Sn2Pt2S7Se (space group Cm) (-1% uniaxial strain along [010]) was studied in GGA-PBE, where its CBM effective mass equals 0.45 m₀. Ba3ZrTi2O9 (space group Amm2) (+1% biaxial strain in the (001) plane) was studied in GGA-PBEsol, where its CBM effective mass equals 0.74 m₀. Within revPBE, K₄Na₄SiGe₃As₈ (space group C2) (biaxial ε∥ = -3.6%, (001) plane) is found to have a CBM effective mass of 1.10 m₀. beta-tridymite silicon(IV) oxide (biaxial ε∥ = +1.6%, (10-10) plane) was studied in GGA-PBE, where its CBM effective mass equals 0.56 m₀. Experiment gives SiO2 (amorphous) an electron mass of 0.5 m_e (film, tunnelling effective mass, thermally grown thin oxide, Fowler-Nordheim tunnelling). boron monoarsenide (space group F-43m) (fixed BP cell) was studied in GLLB-SC, where its CBM effective mass equals 0.28 m₀. Within GGA-PBEsol, Zn₂SnGeO₆ (space group C2/m) is found to have a CBM effective mass of 0.22 m₀. barium strontium indium oxide (BaSrIn₂O₅) (space group Cc) was studied in PBEsol+D3, where its CBM effective mass equals 0.26 m₀. Within RPBE+U, BaSrZr2O6 (space group P4/mmm) is found to have a CBM effective mass of 0.50 m₀. cubic perovskite strontium hafnium oxide was studied in GGA-PBE, where its CBM effective mass equals 0.49 m₀. ordered Ga₀.₈Al₀.₂P (space group Imm2) was studied in GGA-PBE (remark: doubtful), where its CBM effective mass equals 0.34 m₀. Within r2SCAN meta-GGA, Li₂AsPS₆ (space group Cm) (biaxial ε∥ = +3%, (100) plane) is found to have a CBM effective mass of 2.13 m₀. Within TPSS, magnesium lanthanum indium oxide (MgLaInO₄) (space group I4mm) is found to have a CBM effective mass of 0.28 m₀. Within r²SCAN+rVV10, a 2D sheet of germanium(II) sulfide (fixed GeSe cell) (remark: doubtful) is found to have a CBM effective mass of 0.25 m₀. ordered Sc₀.₇₅In₀.₂₅N (space group C2/m) (biaxial ε∥ = +1.5%, (001) plane) was studied in r2SCAN meta-GGA, where its CBM effective mass equals 0.51 m₀. silver lithium scandium chloride (Ag₂LiScCl₆) (space group Fm-3m) (P = 6 GPa) was studied in GGA-PBEsol, where its CBM effective mass equals 0.31 m₀. Within DFT-LDA, ordered Sn₀.₅Si₀.₅O₂ (space group P2₁/c) (-1% uniaxial strain parallel to [100]) is found to have a CBM effective mass of 0.31 m₀.